First-principles data

formula & symmetry & case & method & result \\
\hline
KU$_{2}$Se$_{6}$ & Immm & Ta-on-U substitution (TaU), 25% Ta & HISS & net spin moment of the cell 6.32 μB; largest spin moment on one atom 1.959 μB \\
Cu2GeS3 & Imm2 & P substituting for S (next to 3 Cu and 1 Ge), 1 in 15 & PBEsol & density of states within about 0.4 eV of the Fermi level 0.214 states/eV per atom \\